Computed values

| compound | symmetry | system | theory | remark | result | measured |
|---|---|---|---|---|---|---|
| Hf3Nb3Al2C4 | P3m1 | at 2 GPa | DFT-r2SCAN | - | N(E) within ~0.4 eV of E<sub>F</sub> 0.302 states/eV per atom | - |
| WHfO<sub>4</sub> | #13 | - | MACE-MPA-0 (machine-learned potential) | doubtful: it relaxed to a cell whose proportions differ from the given one's by over 8% | volume per atom 12.5 Å^3/atom | - |
| YNbSe<sub>2</sub>Te<sub>2</sub> | #187 | at 4 GPa | rev-vdW-DF2 | - | volume per atom 25.0 Å^3/atom | - |
| MgNiH2 | P4/mmm | +3% biaxial strain in the (001) plane | DFT-PBEsol | - | N(E) within ~0.2 eV of E<sub>F</sub> 0.179 states/eV per atom; Fermi velocity averaged over the Fermi surface 7.722 10⁵ m/s | - |
| MgSnO<sub>2</sub> | #99 | at 4 GPa | SevenNet-0+D3(BJ) (machine-learned potential) | - | volume per atom 14.2 Å^3/atom | - |
| PbGeMo2Te6 | R3 | +2% biaxial strain in the (0001) plane | DFT (LDA) | - | net spin moment 0.39 μB/atom | - |
| InScAl2N4 | P-42m | on the lattice of InGaAl2N4 | DFT-HSE06 | - | calculated VBM–CBM gap 3.83 eV | - |
| PtPdNi2Ge4 | Pm | - | DFT-PBEsol | - | N(E) within ~0.2 eV of E<sub>F</sub> 0.364 states/eV per atom | - |
| MgCd<sub>2</sub>ZnTe<sub>4</sub> | #6 | at 3 GPa | HSE06@PBE | - | calculated VBM–CBM gap 2.03 eV | - |
| Ti<sub>2</sub>IrCo<sub>2</sub>Al | #38 | +1.5% biaxial strain in the (100) plane | DFT-PBEsol | - | lattice parameter a 3.795 angstrom; b lattice parameter 3.819 angstrom; lattice constant c 11.00 angstrom; ρ 9.015 g/cm^3; mean nearest-neighbor separation 2.534 angstrom; minimum distance from Al to its nearest neighbors 2.563 angstrom | - |
| rutile nickel fluoride | #136 | - | CHGNet 0.3.0 (machine-learned potential) | not the ground state | bulk modulus B<sub>0</sub> 73 GPa | bulk modulus 120.7 GPa (adiabatic) |
| Bi<sub>2</sub>S<sub>2</sub>Te | #109 | - | DFT-PBE | - | ρ 5.567 g/cm^3; mean nearest-neighbor separation 2.689 angstrom; lattice parameter a 7.091 angstrom; lattice constant c 14.47 angstrom; Bi-site bond length averaged over the 4 nearest neighbours 2.850 angstrom | - |